Compound  System  Theory  Remark  Harmonic wavenumber [cm-1]
α-cristobalite SiO2(101) with 4.9 single silanols per nm²  band of the Si-O stretch of O bonded to Al and Si (mixed with the Al-O stretch of O bonded to Al and Si; one mode per cell) at the reacting site after the step Al-O-H* + HfCl4 → Al-O-HfCl3* + HCl (earlier: AlMe3 monomer binds at O-H and loses Me as CH4, then H2O replaces the grafted group's Me with OH, releasing CH4 (twice)), 1.6 nm² cell  rev-vdW-DF2  such values missed their lab check in r2SCAN+rVV10; the product may have lower forms  1093